First-principles data

According to r²SCAN-L, a neutral Va<sub>Si</sub> center in Mg<sub>2</sub>RhSi (space group P6<sub>3</sub>/mmc) (supercell size: 32 atoms) (remark: doubtful) has a density of states within about 0.4 eV of the Fermi level of 0.315 states/eV per atom.

According to LDA, Hf2TiOs (space group P4/mmm) has a density of states within about 0.4 eV of the Fermi level of 1.157 states/eV per atom.

According to PBEsol, a Se<sub>P</sub> center (site 1 of 3) in Co<sub>12</sub>P<sub>7</sub>Y<sub>2</sub> (space group P-6) (1/14 substitution) has a density of states within about 0.4 eV of the Fermi level of 0.705 states/eV per atom, a spin polarisation near the Fermi level of -2.34 %, a net spin moment of the cell of 8.022 μB and a largest spin moment on one atom of 0.583 μB.

At the PBEsol level, a Co<sub>Cu</sub> center in Cu<sub>6</sub>GaO<sub>8</sub> (space group I4/mmm) (1/12 substitution) shows a density of states within about 0.4 eV of the Fermi level of 0.473 states/eV per atom and a largest spin moment on one atom of 0.868 μB.